| crystal | symmetry | system | functional | remark | result | experiment |
|---|---|---|---|---|---|---|
| GaIn4AsSb4 | R3m | - | HSE06 hybrid DFT | - | calculated E_g 0.00 eV | - |
| w-BN | P63mc | - | r2SCAN meta-GGA | - | cell parameter a 2.544 Å; c lattice constant 4.208 Å; ρ_calc 3.495 g/cc; average distance from each atom to its closest neighbor 1.561 Å; shortest N–neighbor distance in the first coordination shell 1.561 Å; longest N–X distance (X = first-shell neighbor) 1.576 Å | a = 2.553, c = 4.228 Å (wurtzite, XRD), density 3.49 g/cm³ (wurtzite, calculated from X-ray data) |
| Rh2Sb | P63/mmc | - | HSE12s | - | DOS near E_F (about ±0.2 eV) 0.440 states/eV per atom | - |
| Ag3CuBr4Cl4 | C2/m | - | HSE06+D3(BJ) | - | DOS near E_F (about ±0.4 eV) 0.267 states/eV per atom; near-E_F spin polarization -15.83 %; largest on-site spin moment 0.648 Bohr magnetons | - |
| In4NiCoCa2 | Amm2 | - | r2SCAN meta-GGA | doubtful: a missing or small moment may come from starting with too little spin, or none | DOS near E_F (about ±0.2 eV) 0.638 states/eV per atom | - |
| Sr2ThLi2S5 | C2/m | - | DFT (PBEsol) | - | bulk elastic modulus 51 GPa | - |
| Sc2Sr3O7 | I4/mmm | - | MACE-MPA-0 (machine-learned potential) | - | Hill-averaged shear modulus G_H 41.85 GPa; E_VRH 111.1 GPa; C11 208.9 GPa; C12 57.03 GPa; C13 60.36 GPa; C33 191.7 GPa | - |
| Zr5Si | Cmmm | - | DFT (PBEsol) | - | atomic volume 20.2 A^3/atom | - |
| B2 ZnLu | - | - | WC | - | E_f -0.29 eV atom⁻¹ | - |
| Cu2Ta3ZrHf2 | I4mm | - | r2SCAN meta-GGA | - | atomic volume 18.1 A^3/atom | - |
| MnPt5 | Cmmm | +1% biaxial strain in the (010) plane | r2SCAN meta-GGA | - | cell parameter a 3.942 Å; lattice constant b 11.70 Å; c lattice constant 3.957 Å; ρ_calc 18.75 g/cc; average distance from each atom to its closest neighbor 2.740 Å; shortest Mn–neighbor distance in the first coordination shell 2.725 Å | - |
| TiAg4Te4 | I-42m | biaxial ε_∥ = -4.5%, (110) plane | DFT (PBEsol) | without LO-TO splitting | highest-frequency Γ mode without LO–TO splitting 275 cm-1 | - |
| BeHgZnS3 | Imm2 | - | r2SCAN+D4 | without LO-TO splitting | highest-frequency Γ mode without LO–TO splitting 546 cm-1 | - |
| Nb3Ta2TiC3 | R3 | - | DFT (PBEsol) | - | E_f -0.61 eV atom⁻¹ | - |
| Mg3RbCs2H9 | R-3m | - | N12 | - | average ε_∞ 3.489; direction-averaged n(0) 1.868; birefringence Δn (n_e − n_o) 0.013 | - |
| Tl2CaF4 | I4/mmm | - | r2SCAN meta-GGA | - | m_h* (harmonic average over directions) 1.872 m_0 | - |
| InSc4YN6 | Pmmm | - | PET-OMAD-S+D3(BJ) (machine-learned potential) | - | E_f -1.77 eV atom⁻¹ | - |
| ordered Cd0.25Zn0.75S | Amm2 | biaxial ε_∥ = -0.8%, (001) plane | DFT-LDA | - | atomic volume 19.8 A^3/atom | - |
| SnSiO4 | Cmmm | at 10 GPa | DFT (PBEsol) | without LO-TO splitting | highest-frequency Γ mode without LO–TO splitting 877 cm-1 | - |
| AlLuMgO4 | Imma | under uniaxial strain of +2% in the [010] direction | TM | - | calculated smallest valence-to-conduction band gap at the same k-point 2.945 eV | - |
| AgNb5 | Cmmm | under uniaxial strain of -1.5% in the [100] direction | HSEsol | - | DOS near E_F (about ±0.2 eV) 0.729 states/eV per atom | - |
| Nb3P2 | P4/mbm | - | MACE-MPA-0 (machine-learned potential) | without LO-TO splitting | highest-frequency Γ mode without LO–TO splitting 354 cm-1 | - |
| GaSe2 | P1 | - | HSE06 hybrid DFT | - | atomic volume 27.1 A^3/atom | - |
| Pb3Sn2SeTe4 | I4mm | -1.2% uniaxial strain along [100] | r2SCAN meta-GGA | - | calculated E_g 0.28 eV | - |